Computed values

crystal	space group	theory	mean atomic volume [Å3/atom]
CuAuCrO₅	C2/m	r2SCAN+U	14.2